Computed values

Crystal, Space group, System, Theory, Remark, γ_surf [J m-2]
CaMnF6, Fm-3m, "(001) surface, 4.0 Å film", r2SCAN, -, 0.39
barium gallium tantalum oxide BaGaTaO5, C2/c, "(0 1 0) surface, 9.4-Å-thick slab", PBEsol, -, 2.05
Br4 Cs2 I2 Tc1(1 0 0) surface, I4/mmm, 15.5-Å-thick slab, rev-vdW-DF2, doubtful: it includes the strain energy of another functional's geometry, 0.22
tantalum tungsten oxide TaWO4, Pmn21, "(1 0 0) surface, 5.5-Å-thick slab", HSE12s+SOC, doubtful: it includes the strain energy of another functional's geometry, 1.12